Simulation summary

[PBEsol] wurtzite magnesium selenide: lattice constant a = 4.220 Å, c-axis lattice parameter = 6.783 Å, theoretical density = 3.279 g/cm3, avg. NN distance rNN = 2.569 Å [experiment: a = 4.145, c = 6.723 Å (hexagonal); MgSe (cubic): density 4.2 g/cm³]